TPSS run on AsBaBrPb [Pmm2, no. 25] finished: mean atomic volume = 48.2 Å^3/atom
mBJ run on β-N4Si3, +1.5% uniaxial strain along [0001] finished: CBM effective mass = 0.52 mₑ [measured: N4Si3 (amorphous): electron mass = 0.5 m_e (film, approximate value)]
GGA-PBEsol run on NbP [I41md, no. 109], +1% biaxial strain in the (100) plane finished: cell parameter along the c axis = 11.40 Å, density = 6.547 g/cm3, average nearest-neighbor distance ⟨dNN⟩ = 2.527 Å, shortest Nb–neighbor distance in the first coordination shell = 2.524 Å, maximum distance from Nb to its first-shell neighbors = 2.532 Å, lattice strain Δd/d0 of the (100) planes = -0.861 % [measured: unstrained NbP (NbAs type, I41md): a = 3.33, c = 11.38 Å; unstrained NbP (tetragonal, I41md): density = 6.5 g/cm³ (298 K)]
GGA-PBE run on Mo2S3Se, 2D form, +2% biaxial strain in its plane (remark: doubtful) finished: electron affinity χ = 4.69 eV
GGA-PBE run on Li3O12TaTe4 [P1, no. 1], -1.5% biaxial strain in the (001) plane finished: lattice constant a = 5.589 Å, lattice constant b = 6.475 Å, cell parameter along the c axis = 8.066 Å, density = 5.225 g/cm3, average nearest-neighbor distance ⟨dNN⟩ = 1.915 Å, shortest Li–neighbor distance in the first coordination shell = 1.895 Å
DFT-LDA run on MoNbSi8W2 [P2/m, no. 10], +0.5% biaxial strain in the (010) plane finished: D(E) averaged from about 0.4 eV below to about 0.4 eV above EF = 0.214 states/eV per atom, strain energy Es = 0.901 meV atom⁻¹, mean in-plane normal stress in the tension-positive convention = 2.170 GPa
MACE-MPA-0 (machine-learned potential) run on Ge3N8Si3 [Pm, no. 6] finished: ΔHf = -0.63 eV per atom
r2SCAN meta-GGA run on Cu [Fm-3m] finished: elastic constant C44 = 92.19 GPa, polycrystalline Poisson's ratio ν (Hill average) = 0.343, polycrystalline P-wave velocity = 5.112 km/s, polycrystalline transverse sound velocity = 2.498 km/s, ΘD (elastic) = 370.5 K [measured: C44 = 75.3 GPa (fcc, single crystal, 298 K), Poisson's ratio = 0.33 (fcc, polycrystal), longitudinal speed of sound = 4760 m/s (298 K, annealed), transverse speed of sound = 2.33 km/s (293 K, ultrasonic), Debye temperature = 315 K (fcc)]
DFT-LDA run on Al5Pt [P4/mmm, no. 123], on the lattice of NiAl5 finished: D(E) averaged from about 0.2 eV below to about 0.2 eV above EF = 0.380 states/eV per atom
MACE-MPA-0 (machine-learned potential) run on AgCo2Ni [R3m, no. 160] finished: ΔHf = 0.21 eV per atom
SCAN run on S2Se2VW [P3m1, no. 156], +1% biaxial strain in the (0001) plane finished: magnetic moment per atom = 0.15 Bohr magnetons per atom
vdW-DF-cx run on CuO [P42/mmc], +1.5% biaxial strain in the (001) plane finished: D(E) averaged from about 0.2 eV below to about 0.2 eV above EF = 0.531 states/eV per atom, average vF = 3.113 10⁵ m/s, strain energy Es = 2.478 meV atom⁻¹, mean in-plane normal stress in the tension-positive convention = 2.677 GPa